Calculated properties

compound & space group & system & method & phonon frequency at 50% of cumulative κ_lat (grain size 100 nm) [cm⁻¹] & phonon frequency at 90% of cumulative κ_lat (grain size 100 nm) [cm⁻¹] \\
\hline
Cu2GeHgSe3Te & Cm & at a temperature of 300 K & r²SCAN+rVV10 & 43 & 100 \\
AlCu2InSe4 & I-4 & at a temperature of 300 K & r²SCAN & 43 & 81 \\
CuTa2O6 (copper(II) tantalate) & P-1 & at a temperature of 300 K & r²SCAN & 83 & 302 \\
Ca4Ta2O9 & P-3c1 & at 600 K & r²SCAN & 65 & 224 \\
alpha-strontium dibromide & - & at a temperature of 300 K & r²SCAN+rVV10 & 28 & 120 \\
ZnGeN2 (zinc germanium dinitride) & P2_1/c & at a temperature of 300 K & r²SCAN & 97 & 203 \\
Cl6MgRa2 & P2_1/c & at a temperature of 300 K & r²SCAN+rVV10 & 29 & 175 \\
AlLa3MnSe7 & P6_3 & at a temperature of 300 K & r²SCAN+rVV10 & 36 & 105 \\